DFT results

r2SCAN gives ScZr3Rh12 in P4/mmm a field gradient Vzz (Sc) of 0.13 ×10²¹ V/m², a field gradient's asymmetry (Sc) of 0.00, a quadrupole coupling size (Sc) of 0.669 MHz and a highest NQR line (Sc) of 0.143 MHz.
r2SCAN+rVV10 gives InGa4S7 in Pmn21, No. 31 a field gradient Vzz (In) of 2.99 ×10²¹ V/m², a field gradient's asymmetry (In) of 1, a quadrupole coupling size (In) of 55.7 MHz and a highest NQR line (In) of 8.49 MHz.
r2SCAN predicts that Li2Tl2PuS4 in C2/m, No. 12 has a field gradient Vzz (Li) of 0.028 ×10²¹ V/m², a field gradient's asymmetry (Li) of 0.90, a quadrupole coupling size (Li) of 0.027 MHz, a highest NQR line (Li) of 0.015 MHz, a field gradient Vzz (Tl) of -5.27 ×10²¹ V/m² and a field gradient's asymmetry (Tl) of 0.06.
r2SCAN predicts that Zr4MoRu3 in P4/mmm, No. 123 has a field gradient Vzz (Mo) of 5.34 ×10²¹ V/m², a field gradient's asymmetry (Mo) of 0.01, a quadrupole coupling size (Mo) of 2.84 MHz and a highest NQR line (Mo) of 0.851 MHz.
r2SCAN predicts that BaH4I2O10·2H2O in C2/c, No. 15 has a field gradient Vzz (Ba) of 5.21 ×10²¹ V/m², a field gradient's asymmetry (Ba) of 0.28, a quadrupole coupling size (Ba) of 29.7 MHz, a highest NQR line (Ba) of 15.1 MHz, a field gradient Vzz (I) of -12.7 ×10²¹ V/m² and a field gradient's asymmetry (I) of 0.62.
r2SCAN+U gives Mn2FeO5 in Cmcm, No. 63 a field gradient Vzz (Mn) of 3.42 ×10²¹ V/m², a field gradient's asymmetry (Mn) of 0.79, a quadrupole coupling size (Mn) of 27.3 MHz, a highest NQR line (Mn) of 7.48 MHz, a field gradient Vzz (Fe) of 3.92 ×10²¹ V/m² and a field gradient's asymmetry (Fe) of 0.68.
r2SCAN gives CmCl3 in P63/m, No. 176 a field gradient Vzz (Cl) of -5.18 ×10²¹ V/m², a field gradient's asymmetry (Cl) of 0.44, a quadrupole coupling size (Cl) of 10.2 MHz and a highest NQR line (Cl) of 5.28 MHz.
r2SCAN predicts that SrAg2ZnF8 in P-1, No. 2 has a field gradient Vzz (Zn) of 4.17 ×10²¹ V/m², a field gradient's asymmetry (Zn) of 0.86, a quadrupole coupling size (Zn) of 12.3 MHz and a highest NQR line (Zn) of 3.33 MHz.
r2SCAN+rVV10 predicts that ScSe2 in P-1, No. 2 has a field gradient Vzz (Sc) of 1.39 ×10²¹ V/m², a field gradient's asymmetry (Sc) of 0.76, a quadrupole coupling size (Sc) of 7.38 MHz and a highest NQR line (Sc) of 1.48 MHz.
r2SCAN gives ordered Pd7Ga0.5Al0.5 in P4/mmm, No. 123 a field gradient Vzz (Ga) of -1.34 ×10²¹ V/m², a field gradient's asymmetry (Ga) of 0.00, a quadrupole coupling size (Ga) of 5.54 MHz, a highest NQR line (Ga) of 2.77 MHz, a field gradient Vzz (Al) of -0.48 ×10²¹ V/m² and a field gradient's asymmetry (Al) of 0.00.
r2SCAN predicts that SrPt3Al5 in Cmcm has a field gradient Vzz (Sr) of 1.55 ×10²¹ V/m², a field gradient's asymmetry (Sr) of 0.36, a quadrupole coupling size (Sr) of 11.4 MHz and a highest NQR line (Sr) of 1.88 MHz.
r2SCAN+rVV10 gives CeOBr in P4/nmm a field gradient Vzz (O) of -0.34 ×10²¹ V/m², a field gradient's asymmetry (O) of 0.07, a quadrupole coupling size (O) of 0.212 MHz, a highest NQR line (O) of 0.064 MHz, a field gradient Vzz (Br) of -2.32 ×10²¹ V/m² and a field gradient's asymmetry (Br) of 0.53.
r2SCAN+rVV10 gives Cs2KScBr6 in Fm-3m, No. 225 a field gradient Vzz (Cs) of 0.00 ×10²¹ V/m², a field gradient Vzz (K) of 0.00 ×10²¹ V/m², a field gradient Vzz (Sc) of 0.00 ×10²¹ V/m², a field gradient Vzz (Br) of 10.1 ×10²¹ V/m², a field gradient's asymmetry (Br) of 0.00 and a quadrupole coupling size (Br) of 75.5 MHz.
r2SCAN gives SrMgCu10 in Pmmm a field gradient Vzz (Sr) of 5.44 ×10²¹ V/m², a field gradient's asymmetry (Sr) of 0.10, a quadrupole coupling size (Sr) of 40.1 MHz, a highest NQR line (Sr) of 6.68 MHz, a field gradient Vzz (Mg) of 1.73 ×10²¹ V/m² and a field gradient's asymmetry (Mg) of 0.12.
r2SCAN predicts that CaGa2Si2 in P-3m1, No. 164 has a field gradient Vzz (Ca) of 0.45 ×10²¹ V/m², a field gradient's asymmetry (Ca) of 0.00, a quadrupole coupling size (Ca) of 0.445 MHz, a highest NQR line (Ca) of 0.095 MHz, a field gradient Vzz (Ga) of 4.94 ×10²¹ V/m² and a field gradient's asymmetry (Ga) of 0.00.
r2SCAN+rVV10 predicts that RbNaGa2Cl8 in R-3, No. 148 has a field gradient Vzz (Rb) of -0.87 ×10²¹ V/m², a field gradient's asymmetry (Rb) of 0.00, a quadrupole coupling size (Rb) of 2.80 MHz, a highest NQR line (Rb) of 1.40 MHz, a field gradient Vzz (Na) of -0.08 ×10²¹ V/m² and a field gradient's asymmetry (Na) of 0.00.